{"formula": "L12 Pt3Mn", "sg": "Pm-3m", "case": "on the lattice of Pt3Zn", "xc": "LDA", "magnetic moment per atom [μ_B/atom]": 1.02, "experiment": "unstrained Pt3Mn (Cu3Au type, Pm-3m): saturation moment per atom = 1.03 μB (77 K)"}
{"formula": "AgCuMn2As2", "sg": "Pm, #6", "xc": "LDA", "magnetic moment per atom [μ_B/atom]": 0.00}